{"compound": "elementary step SiH2Cl* → SiH2* + Cl* at the Si/Ti-terminated (0001) surface of Ti5Si3", "method": "r2SCAN+rVV10//rev-vdW-DF2", "remark": "not checked against measurements; run without spin, with rev-vdW-DF2's change with spin added; the program warned about an electronic state", "reaction energy at infinite separation of the adsorbed species [eV]": -1.09}
{"compound": "the reaction acac* → CH3C(CH)O* + CH3CO* on Al-terminated NiAl(100)", "system": "acac: acetylacetonate", "method": "rev-vdW-DF2", "remark": "not checked against measurements", "reaction energy at infinite separation of the adsorbed species [eV]": -0.49}
{"compound": "(101) surface of α-cristobalite SiO2 with 4.9 Q³ silanols per nm²", "system": "reaction O-AlBr2* + H2O → O-AlBr(OH)* + HBr (co-reactant's ligand exchange; following O-H* + AlBr3 → O-AlBr2* + HBr; the grafted Al is bonded to one O and one OH of the surface), 1.63 nm² cell", "method": "rev-vdW-DF2//r2SCAN+rVV10", "remark": "not checked against measurements", "reaction energy with reactants and products at infinite separation [eV]": 0.56, "energy of the separated products relative to the separated reactants for the best site identified [eV]": 0.08}
{"compound": "(110) surface of silicon with every outermost atom terminated by a single hydrogen atom", "system": "etch step (*Si)(*SiH)2SiH + Br(g) → (*Si)(*SiH)2Si• + HBr(g) (Br• taking H), 1.25 nm² cell", "method": "HSE06-D3(BJ)//r2SCAN+rVV10 with a ωB97M-V cluster correction", "remark": "not checked against measurements; without the halogen atom's spin-orbit coupling", "ΔE_rxn with reactants and products at infinite separation [eV]": -0.32, "final-state energy relative to the separated reactants (products still adsorbed) [eV]": -0.48}
{"compound": "reaction HfH(NH2)(Cp)* → HfH(Cp)* + NH2* on Hf/N-terminated HfN(100)", "method": "RPBE//rev-vdW-DF2", "remark": "this method puts whole depositions too far uphill", "reaction energy at infinite separation of the adsorbed species [eV]": 0.92}
{"compound": "bond scission step Si3H8* → SiH3SiH2SiH2* + H* on the Ni/Si-terminated (111) facet of NiSi at an initial coverage of 6.9 Cl* per nm²", "system": "1.16 nm² cell", "method": "r2SCAN+rVV10//rev-vdW-DF2", "remark": "not checked against measurements; an adsorbed state may be short-lived; the layer rearranges into a higher form than its reference, and a lower one may exist", "reaction energy at infinite separation of the adsorbed species [eV]": -0.25}
{"compound": "reaction Mo(Cp)* → Mo* + (Cp)* on Si-terminated Mo5Si3(110)", "method": "optB88-vdW//rev-vdW-DF2", "remark": "this method puts whole depositions too far uphill", "reaction energy at infinite separation of the adsorbed species [eV]": 2.57}
{"compound": "CH3C* → CH3* + C* on the Si-terminated (210) facet of HfSi in the b < c < a axis setting", "method": "r2SCAN+rVV10//rev-vdW-DF2", "remark": "not checked against measurements; the surface itself rearranges", "reaction energy at infinite separation of the adsorbed species [eV]": 1.05}
{"compound": "amorphous InGaZnO4 with a surface OH density of 6.9 nm⁻²", "system": "reaction O-InEt2* + H2O → O-InEt(OH)* + C2H6 (co-reactant's ligand exchange; following O-H* + InEt3 → O-InEt2* + C2H6; the grafted In is bonded to two O of the surface), 1.16 nm² cell", "method": "RPBE//r2SCAN+rVV10", "remark": "not checked against measurements; one patch of a glass that a learned potential made; other bonds change too", "reaction energy with reactants and products at infinite separation [eV]": -0.60, "energy change on going from infinitely separated reactants to surface-bound products, before any desorb [eV]": -0.13, "gaseous product desorption energy [eV]": -0.47}
{"compound": "dissociation of adsorbed SiH2 into adsorbed SiH and H on Pt(111)", "method": "rev-vdW-DF2", "remark": "not checked against measurements", "reaction energy at infinite separation of the adsorbed species [eV]": -0.90}
{"compound": "amorphous Hf2Si2O5N2", "system": "reaction Hf-O + NH3 → Hf-NH2 + H-O of one molecule with one Hf-O bond, mean over 3 typical bonds", "method": "r2SCAN+rVV10", "remark": "this method missed its lab check on reaction energies; a learned potential made the glass; the search is unsure in glasses with a metal; at some sites the attacked bond doesn't fully break", "energy change on reaction, starting from the free gas and the gas-free glass (negative when favoured) [eV]": 1.10}
{"compound": "surface reaction cyclo[CH(O)CHCH2CH2CHCH](ads) → cyclo[CH(O)CHCHCH2CHCH](ads) + H(ads) on Rh(100)", "method": "r2SCAN+rVV10//rev-vdW-DF2", "remark": "not checked against measurements", "reaction energy at infinite separation of the adsorbed species [eV]": -0.60}